{"formula": "CaYPt4Sn2 intermetallic", "sg": "P-6m2, hexagonal", "xc": "mBEEF", "density of states within about 0.4 eV of the Fermi level [states/eV per atom]": 0.471}
{"formula": "Cd3SnSe4", "sg": "I-42m", "xc": "r2SCAN+D3(BJ)", "hole mass (harmonic mean over directions) [m_e]": 0.774}